GaN (0001) covered by RhGe was studied in r2SCAN with HSE06 band edges (remark: this method failed its lab check), where its electron Schottky barrier equals 0.75 eV and its hole Schottky barrier equals 2.40 eV. Within r2SCAN+rVV10 with HSE06 band edges, Sr2Nb5O9 (001)/tetragonal GeO2 (100) (remark: this method failed a lab check: a barrier's change between two metals on one substrate) is found to have an electron Schottky barrier of 0.68 eV and a hole Schottky barrier of 3.07 eV. PdCu on Ge(111) was studied in r2SCAN with HSE06 band edges (remark: this method failed its lab check), where its electron Schottky barrier equals 0.63 eV and its hole Schottky barrier equals 0.02 eV. amorphous B2O3 on monolayer MoSe2 was studied in r2SCAN with hybrid band edges (remark: a learned potential made the glass; this method failed its lab check), where its electron tunneling barrier equals 3.11 eV and its hole tunneling barrier equals 5.475 eV. Within r2SCAN with HSE06 band edges, Lu3Si5 on Si(001), with segregated Ir (remark: this method failed its lab check) is found to have an electron Schottky barrier of 0.04 eV and a hole Schottky barrier of 1.08 eV. InAlAs2 (001) covered by PdGa was studied in r2SCAN with HSE06 band edges (remark: this method failed its lab check), where its electron Schottky barrier equals 0.59 eV and its hole Schottky barrier equals 0.77 eV. Within r2SCAN+rVV10 with HSE06 band edges, NbAs (001)/c-BN (110) (remark: this method failed a lab check: a barrier's change between two metals on one substrate) is found to have an electron Schottky barrier of 3.49 eV and a hole Schottky barrier of 2.30 eV. Within r2SCAN+rVV10 with HSE06 band edges, I4/mmm TiAl3(101) on P-3m1 MgI2(0001) (remark: this method failed a lab check: a barrier's change between two metals on one substrate) is found to have an electron Schottky barrier of 1.15 eV and a hole Schottky barrier of 2.98 eV. the Hf (0001)–1L SnSe interface was studied in r2SCAN+rVV10 with HSE06 band edges (remark: the sheet didn't stay whole; this method failed a lab check: a barrier's change between two contacts, against spectra), where its electron Schottky barrier equals 0.852 eV and its hole Schottky barrier equals 0.693 eV. As measured, W on Ga2O3 (β) has a Schottky barrier for electrons of 1.05 eV (unintentionally doped, e-beam evaporated contact, ideality factor 2.68, I-V). β-Ga2O3 (001) covered by W was studied in r2SCAN with HSE06 band edges (remark: this method failed its lab check), where its electron Schottky barrier equals 0.20 eV and its hole Schottky barrier equals 3.98 eV. NbIr (110)/CaCd2Sb2 (0001) was studied in r2SCAN+rVV10 with HSE06 band edges (remark: this method failed a lab check: a barrier's change between two metals on one substrate), where its electron Schottky barrier equals 0.35 eV and its hole Schottky barrier equals 0.23 eV. Within r2SCAN+rVV10 with HSE06 band edges, Mo (110) on CaWO4 (112) (scheelite type) is found to have an electron Schottky barrier of 1.29 eV. Within r2SCAN+rVV10 with HSE06 band edges, ZrNi3 (0001)/Mg2Sn (111) (remark: this method failed a lab check: a barrier's change between two metals on one substrate) is found to have an electron Schottky barrier of -0.12 eV and a hole Schottky barrier of 0.16 eV. Within r2SCAN+rVV10 with HSE06 band edges, Pd (111) on CdF2 (110) (fluorite type) is found to have an electron Schottky barrier of 1.44 eV. Within r2SCAN with HSE06 band edges, AlN (10-10) covered by VNi3 (remark: this method failed its lab check) is found to have an electron Schottky barrier of 2.78 eV and a hole Schottky barrier of 2.82 eV. Ga (010) on Mg2SiO4 (100) (olivine type) was studied in r2SCAN+rVV10 with HSE06 band edges, where its electron Schottky barrier equals 3.03 eV. Nb4O5 (100)/BeO (11-20) was studied in r2SCAN+rVV10 with HSE06 band edges (remark: this method failed a lab check: a barrier's change between two metals on one substrate), where its electron Schottky barrier equals 4.88 eV and its hole Schottky barrier equals 4.71 eV. Within r2SCAN+rVV10 with HSE06 band edges, Mn2Au (001)/Ca3Ti2O7 (100) (remark: this method failed a lab check: a barrier's change between two metals on one substrate) is found to have an electron Schottky barrier of 0.27 eV and a hole Schottky barrier of 3.76 eV. Within r2SCAN with HSE06 band edges, ZnO (0001) covered by Pt7Cu (remark: this method failed its lab check) is found to have an electron Schottky barrier of 0.96 eV and a hole Schottky barrier of 1.54 eV. Within r2SCAN+rVV10 with HSE06 band edges, SrPd2 (100)/K2Se3 (010) (remark: this method failed a lab check: a barrier's change between two metals on one substrate) is found to have an electron Schottky barrier of 0.14 eV and a hole Schottky barrier of 1.34 eV. Cu (111) on CaF2 (110) (fluorite type) was studied in r2SCAN+rVV10 with HSE06 band edges, where its electron Schottky barrier equals 4.57 eV. Within r2SCAN with HSE06 band edges, ErAu on AlN(000-1) (remark: this method failed its lab check; 4f levels left out) is found to have an electron Schottky barrier of 2.30 eV and a hole Schottky barrier of 3.31 eV. an a-Hf0.6Nb0.4O2.2/4H-SiC stack was studied in r2SCAN with hybrid band edges (remark: a learned potential made the glass; this method failed a lab check: barrier for electrons), where its electron tunneling barrier equals 0.154 eV. I4/m Nb5Te4(110) on I-42d AgGaTe2(110) was studied in r2SCAN+rVV10 with HSE06 band edges (remark: this method failed a lab check: a barrier's change between two metals on one substrate), where its electron Schottky barrier equals 1.00 eV and its hole Schottky barrier equals 0.06 eV. Fm-3m Cu(100) on I-43m Li3NbO4(100) was studied in r2SCAN+rVV10 with HSE06 band edges (remark: this method failed a lab check: a barrier's change between two metals on one substrate), where its electron Schottky barrier equals 1.35 eV and its hole Schottky barrier equals 4.14 eV. Within r2SCAN+rVV10 with HSE06 band edges, Mn3Ga (001)/SrTiO3 (100) (remark: this method failed a lab check: a barrier's change between two metals on one substrate) is found to have an electron Schottky barrier of 0.39 eV and a hole Schottky barrier of 2.94 eV. MgAg on 4H-SiC(000-1) was studied in r2SCAN with HSE06 band edges (remark: this method failed its lab check), where its electron Schottky barrier equals 1.94 eV and its hole Schottky barrier equals 1.19 eV. Within r2SCAN with HSE06 band edges, ZrSi on Si(001), with segregated S (remark: this method failed its lab check) is found to have an electron Schottky barrier of 0.44 eV and a hole Schottky barrier of 0.68 eV. amorphous Zr0.6Ti0.4O2 on GaN was studied in r2SCAN with hybrid band edges (remark: a learned potential made the glass; this method failed a lab check: barrier for electrons), where its electron tunneling barrier equals 0.806 eV. ScGe on 4H-SiC(0001) was studied in r2SCAN with HSE06 band edges (remark: this method failed its lab check), where its electron Schottky barrier equals 1.18 eV and its hole Schottky barrier equals 1.96 eV. Ga2AsSb (001) covered by ZrN was studied in r2SCAN with HSE06 band edges (remark: this method failed a lab check: a barrier's change between two contacts on one III–V crystal; this method failed a lab check: a barrier's change between two nitrides or other such compounds on Si or Ge), where its electron Schottky barrier equals 0.33 eV and its hole Schottky barrier equals 0.08 eV. Within r2SCAN with HSE06 band edges, Ge (110) covered by Nb3Sb (remark: this method failed its lab check) is found to have an electron Schottky barrier of 0.44 eV and a hole Schottky barrier of 0.21 eV.